DFT results

LAK on r²SCAN geometries gives an O atom (bonded to 3 Ga; 3.57 Å from the defect) at interstitial H (charge +1; as a hydroxyl; nearest metals In at 2.4 Å, Ga at 2.5 Å, Ga at 2.6 Å, Ga at 2.8 Å and Ga at 3.0 Å) in amorphous In-Ga-Zn-O (In:Ga:Zn = 1:4:1) (remark: such values missed their lab check; a learned potential made the glass) a C_Q (e²qQ/h) of ¹⁷O of 3.70 MHz.
transition-state theory on optB88-vdW//r²SCAN+rVV10 gives tetrakis(dimethylamido)hafnium adsorbed on a full inhibitor layer of trimethoxy(propyl)silane (bound by Si(nPr)(OMe)3 + H* → SiC5H13O2* + CH4O; 2.0 per nm²), less one molecule per cell, on amorphous WO3 with 4.1 OH per nm² (a model of tungsten's native oxide) (1.46 nm² cell) (remark: not checked against measurements; one patch of a glass that a learned potential made; with estimated vibrations) an Arrhenius desorption activation energy of the intact molecule at 250 °C of 1.30 eV, a 150 °C rate constant for desorption as the intact molecule, as log10(k/s⁻¹) of 3.5, a 250 °C rate constant for desorption as the intact molecule, as log10(k/s⁻¹) of 6.5 and a 350 °C rate constant for desorption as the intact molecule, as log10(k/s⁻¹) of 8.5.
optB88-vdW//r²SCAN+rVV10 gives MoCl5 adsorbed on a full inhibitor layer of hexafluoroacetylacetone (enol) (bound by Hhfac → C5HO2F6* + ½ H2; 2.0 per nm²), less one molecule per cell, on bare tungsten(110) (lateral cell area: 1.48 nm²) (remark: not checked against measurements) a molecular adsorption energy, E(surface + molecule) − E(surface) − E(molecule) of -5.07 eV.
r2SCAN meta-GGA predicts that wz-Al₀.₇₅Sc₀.₂₅N with a cation-site Lu concentration of 2.08% (single-domain, fully relaxed Al₃₅Sc₁₂LuN₄₈ supercell, one special quasi-random structure) (remark: not checked against measurements) has an elastic stiffness coefficient c11 (Voigt notation) of 324 GPa, an elastic stiffness coefficient c12 (Voigt notation) of 144 GPa, an elastic stiffness coefficient c13 (Voigt notation) of 127 GPa, an elastic stiffness coefficient c33 (Voigt notation) of 247 GPa and an elastic stiffness coefficient c44 (Voigt notation) of 104 GPa.
rev-vdW-DF2 gives the conversion of adsorbed CH₃C(C)C(CH₂)CH₃ and adsorbed oxygen into adsorbed CH₃C(CH₂)C(C)CH₂ and adsorbed OH on Ru(101̄5) (remark: not checked against measurements) an energy of reaction with all species adsorbed separately of -0.05 eV.
PBEsol on HSE06 geometries gives a Si dangling bond (backed by three Si, a centre of the Pb family) (charge 0; spin moment 1 μB; 0.9 Å into the Si from the interface; nearest its centre are Si at 0.0 Å, Si at 2.3 Å and Si at 2.3 Å) in a stack of SiO₂/Si(110) (remark: atoms' shifts narrowly missed their lab check; one small model of the interface) a Si 2p ΔBE due to the defect (initial state, single atom, r = 3.8 Å from the defect centre) of 0.00 eV and a defect-induced ΔEB(O 1s) (initial state, averaged over 2 atoms 3.8 Å from the defect center) of 0.00 eV.
a collision-limit estimate on CCSD(T)//PBE0-D3(BJ) predicts that the gas-phase reaction RuBr3 → RuBr2 + Br (remark: not checked against measurements; spin-orbit coupling is treated only roughly; the program warned about an electronic state) has a log10 of the upper limit to the high-pressure-limit rate constant (s⁻¹) at 200 °C of -4.1, a log10 of the upper limit to the high-pressure-limit rate constant (s⁻¹) at 300 °C of -0.7 and a log10 of the upper limit to the high-pressure-limit rate constant (s⁻¹) at 400 °C of 1.7.
rev-vdW-DF2//r²SCAN+rVV10 predicts that the reaction SrH2* → Sr vacancy + SrH2(g) at a top Sr atom (originally bonded to 7 F) on SrF₂ (111) surface (lateral cell area of 1.29 nm²) (remark: not checked against measurements) has an etch product desorption energy of 5.91 eV.
r²SCAN+rVV10//rev-vdW-DF2 gives HCHO* → CH₂* + O* on Al/Ir-terminated IrAl(110) (remark: not checked against measurements) an energy of reaction with all species adsorbed separately of -0.40 eV.
transition-state theory on HSE06-D3(BJ)//r²SCAN+rVV10 gives the reaction Cl* + BuSH → SBu* + HCl (BuSH = butanethiol) on β-Si₃N₄(0001) with Cl and NH coverages of 6.0 and 6.0 nm⁻² (10 Pa gas pressure, 1.50 nm² cell) (remark: not checked against measurements) an Arrhenius-form activation energy for release of the gaseous product from the surface at 250 °C of 0.16 eV and a log10 of the rate coefficient for desorption of the gaseous product in s⁻¹ at 250 °C of 12.7.
transition-state theory on r²SCAN+rVV10 gives bis(ethylbenzene)molybdenum adsorbed on a full inhibitor layer of pyridine (bound by pyridine → C5H4N* + ½ H2; 4.6 per nm²), less one molecule per cell, on bare Mo(110) (1.54 nm² cell) (remark: not checked against measurements; a structure isn't fully relaxed; with estimated vibrations) an Arrhenius desorption activation energy of the intact molecule at 250 °C of 0.60 eV, a log10 of the pre-exponential for desorption of the adsorbed molecule without reaction, in s⁻¹, at 250 °C of 18.4, a 150 °C rate constant for desorption as the intact molecule, as log10(k/s⁻¹) of 11.3 and a 250 °C rate constant for desorption as the intact molecule, as log10(k/s⁻¹) of 12.7.
r²SCAN on r²SCAN+rVV10 geometries gives a C atom (in a molecule with no bond to the surface; bonded to 2 H, O and C; one of 3 alike) of intact adsorbed (3-aminopropyl)triethoxysilane on α-cristobalite SiO2(101) with 4.9 single silanols per nm² (coverage 0.61 per nm²) a Bader charge on C in the ground state of 0.56 e, a Bader charge on C in the core-hole state, including the charge of the hole of -0.54 e, a core-hole-induced increase in the adsorbate's Bader electron count (overestimates CT) of 0.05 and a CLS_max − CLS_min for C 1s over like atoms (initial state) of 0.25 eV.
ωB97M-V//PBE0-D3(BJ) in PySCF predicts that the gas-phase reaction Zr(vinyl)4 → Zr(vinyl)3 + vinyl (remark: not checked against measurements) has a DH_298 (bond dissociation enthalpy) of 314.4 kJ mol⁻¹.
HSE06 hybrid DFT gives a Si atom (bonded to 4 N at 1.68 to 1.73 Å; 4.8 Å into the amorphous Si3N4 from the interface) in a stack of bilayer of a-Al₂O₃ on top of a-Si₃N₄ (remark: one small model of the interface) a ground-state IAO charge of Si of 1.50 e.
HSE06 on r²SCAN geometries predicts that the coherent twin boundary on (111) in InAs (F-43m) (a rotation twin, repeated every 36 Å) (remark: not checked against measurements; a shift away from the gap comes only from the repetition) has a calculated band-gap shrinkage of -0.011 eV, a valence band maximum relative to that of the perfect crystal of -0.002 eV and a ΔEc relative to the perfect crystal (positive = higher in energy) of 0.009 eV.
scalar-relativistic r²SCAN predicts that an isolated pair of neutral Na and Al atoms (lowest electronic state found, spin-unrestricted) has a mean-square total spin ⟨S²⟩ at a distance of 0.1 Å of 0.00, a mean-square total spin ⟨S²⟩ at a distance of 0.125 Å of 0.00, a mean-square total spin ⟨S²⟩ at a distance of 0.15 Å of 0.00, a mean-square total spin ⟨S²⟩ at a distance of 0.2 Å of 0.00, a mean-square total spin ⟨S²⟩ at a distance of 0.25 Å of 0.00 and a mean-square total spin ⟨S²⟩ at a distance of 0.3 Å of 0.00.
HSE06 hybrid DFT gives W on Si's site in 4H-SiC (P63mc) (4H polytype, charge 0, spin 1, on the quasi-cubic site of Si, about C3v symmetry, nucleus: Si with 4 C at 1.87 to 1.89 Å, 3.13 Å from the atom with the most spin, mean of 6 alike) (remark: the isotropic part lacks core polarization) a Si-29 contact hyperfine constant of -28.0 MHz and a ²⁹Si dipolar hyperfine coupling T (A∥ = a_iso + 2T) of -1.62 MHz.
transition-state theory on r²SCAN+rVV10 gives the reaction HfCp(NMe2)3 → C11H22HfN3* + H* (by C-H scission; HfCp(NMe2)3 = (cyclopentadienyl)tris(dimethylamido)hafnium) at a full inhibitor layer of 1,2,4-triazole (bound by triazole → C2H2N3* + ½ H2; 5.4 per nm²), less one molecule per cell, on bare copper(111) (10 Pa gas pressure, 1.48 nm² cell) (remark: not checked against measurements; the inhibitors move aside, over an unknown barrier; with estimated vibrations) an activation energy for reaction out of the adsorbed state from the Arrhenius equation at 250 °C of 0.49 eV, a log10 of the frequency factor for reaction of the adsorbed molecule in s⁻¹ at 250 °C of 13.1, a log10 of the rate constant from the adsorbed state in s⁻¹ at 250 °C of 8.4, a log10 of the back-reaction rate constant in s⁻¹ at 250 °C of 5.9 and a log10 of the reactive sticking coefficient at 250 °C of 0.0.
HSE06 ΔSCF on r²SCAN+rVV10 geometries gives a surface Si atom (bonded to 3 Si, and to S of the adsorbate; 0.3 Å below the adsorbate-free surface's top heavy atom) beside reacted EtSH (split into C2H5S (on Si) and H (on Si)) on unpassivated silicon (100) in the p(2×2) tilted-dimer structure (adsorption density 0.85 nm⁻²) (remark: its lab check passed, but had no case like this; other products may be lower) a Si 2p3/2 binding energy (referenced to the vacuum level of the adsorbate-free surface, calibrated to one measured line) of 104.93 eV and a Si 2p3/2 BE shift from the substrate signal of 0.64 eV.
detailed balance with unit sticking on optB88-vdW//rev-vdW-DF2 gives Co(CH₂CHCH₂)(CO)₃ on the mixed aluminum/cobalt-terminated CoAl (110) surface (remark: the same calculation in rev-vdW-DF2 missed its lab check on binding energies) a log10 of the desorption rate constant in s⁻¹ at 200 °C of 12.0, a log10 of the desorption rate constant in s⁻¹ at 300 °C of 13.0 and a log10 of the desorption rate constant in s⁻¹ at 400 °C of 13.7.
r2SCAN meta-GGA gives a vacancy of N next to interstitial H in wurtzite GaN (P63mc) (net spin 0 μB at charge +2 and 1 μB at charge +1) (remark: one charge is never the lowest (negative U); such values missed their lab check) a Franck–Condon energy EFC in final charge state +2, from the ground-state geometry of initial charge state +1 of 1.19 eV.
PBE0-D3(BJ)//ωB97X-D3(BJ) predicts that the dissociation of RuF(OH) into Ru(OH) and F in the gas phase (remark: not checked against measurements) has a bond dissociation energy at 0 K of 5.08 eV.
RPBE gives gallium monoarsenide (F4̄3m, cubic) ([110] compression with full transverse and shear relaxation) (remark: past the first instability in r2SCAN) a true compressive stress at 16% compression of 20.5 GPa, a true compressive stress at 17% compression of 20.2 GPa and a true compressive stress at 18% compression of 18.2 GPa.
r²SCAN with semicore states predicts that a Ga atom (bonded to 4 O at 1.80 to 1.89 Å) (the higher in coupling of 2 such) in amorphous In-Ga-Zn-O (In:Ga:Zn = 2:3:1) (pristine, quenched model 1) (remark: such values missed their lab check; a learned potential made the glass; the sign means little, as η is near 1) has a gallium-71 quadrupolar coupling C_Q of 17.5 MHz.
PBEsol ΔSCF on HSE06 geometries predicts that an O atom (bonded to 1 Si at 1.60 Å and 1 In at 2.07 Å with an angle of 131°; 5.4 Å from the defect's centre; 0.1 Å into the amorphous InGaZnO4 from the interface) at an O vacancy with added N (charge -1; 0.9 Å into the amorphous InGaZnO4 from the interface) in a stack of bilayer of a-SiO₂ on top of a-InGaZnO₄ (remark: atoms' shifts narrowly missed their lab check; one small model of the interface) has an O 1s binding energy shift with respect to the same atom without the defect of -0.23 eV, a contribution of initial-state effects to the oxygen 1s XPS shift compared with the same atom without the defect of -0.27 eV and a final-state (screening) contribution to the O 1s binding energy shift relative to the same atom in the defect-free structure of 0.04 eV.
r2SCAN meta-GGA predicts that strontium titanium trioxide (Pm3̄m, cubic) (cubic perovskite structure, in tension along [111], other stresses relaxed) (remark: in r2SCAN the structure is unstable, or nearly so, even before it's strained; run without spin, though a magnetic state lies lower at the highest stress; on a k-mesh that may miss the band edges) has a calculated band gap at 12.5% tensile strain of 1.63 eV, a calculated band gap at 15% tensile strain of 1.47 eV, a calculated band gap at 17.5% tensile strain of 1.32 eV, a calculated band gap at 20% tensile strain of 1.16 eV, a calculated band gap at 22.5% tensile strain of 1.00 eV and a calculated band gap at 25% tensile strain of 0.84 eV.
rev-vdW-DF2//r²SCAN+rVV10 gives the reaction O-H* + Hf(NMe2)4 → O-Hf(NMe2)3* + HNMe2 (Hf(NMe2)4 = tetrakis(dimethylamido)hafnium) at a full inhibitor layer of 3-hexyne (bound by hexyne + H* → C6H11*; 2.5 per nm²), less one molecule per cell, on amorphous HfO2 with 6.7 OH per nm² (1.19 nm² cell) (remark: not checked against measurements; one patch of a glass that a learned potential made) an apparent barrier (transition state vs. separated reactants) of -0.49 eV, a ΔE‡ (from the adsorbed state) of 0.37 eV, a change in transition-state energy on inhibition, inhibited minus uninhibited, most favourable site on each surface of 1.18 eV, a reaction energy to the adsorbed products, relative to the separated reactants of -1.43 eV and an overall reaction energy, separated reactants to separated products of -1.18 eV.
detailed balance with unit sticking on r²SCAN+rVV10//rev-vdW-DF2 gives HCl on the mixed nickel/silicon-terminated NiSi (111) surface (remark: the same calculation in rev-vdW-DF2 missed its lab check on binding energies) a log10 of the desorption rate constant in s⁻¹ at 200 °C of 11.3, a log10 of the desorption rate constant in s⁻¹ at 300 °C of 11.8 and a log10 of the desorption rate constant in s⁻¹ at 400 °C of 12.0.
r2SCAN meta-GGA predicts that complex of one Al atom on an Cu site and one Cu vacancy in Cu₃Al (Pmmn, orthorhombic) (a < b setting) (remark: not checked against measurements) has a pair binding energy (positive means attraction) for Cu vacancy and Al on Cu's site of 0.04 eV.
TASK on r²SCAN+rVV10 geometries predicts that 2H-WS₂ (space group P63/mmc) with Nb replacing 4.17% of the W atoms (7.7×10²⁰ cm⁻³) (layered bulk, neutral dopants in a periodic supercell, undoped r2SCAN+rVV10 lattice parameters, without SOC) (remark: the same calculation in HSE06 missed its lab check) has a calculated change in Eg with doping (host-like valence edge to host-like conduction edge) of -0.060 eV.
RPBE on r²SCAN+rVV10 geometries predicts that isolated vanadium atom on a free-standing hexagonal BN monolayer with a quadruple vacancy, formed by removing one B atom and the three atoms bonded to it (remark: the same calculation in r2SCAN+rVV10 missed its lab check) has a binding energy at the most stable site, relative to the free atom (positive = bound) of 2.12 eV and a most favorable site energy, adatom on the perfect sheet as reference of -1.84 eV.
scalar-relativistic r²SCAN predicts that a single gas-phase pair of neutral N and Pb atoms (lowest-lying state found, measured from the free-atom dissociation limit) (remark: not checked against measurements) has a pair potential V(r) at r = 0.5 Å of 926.1 eV, a pair potential V(r) at r = 0.6 Å of 519.4 eV and a pair potential V(r) at r = 0.7 Å of 303.0 eV.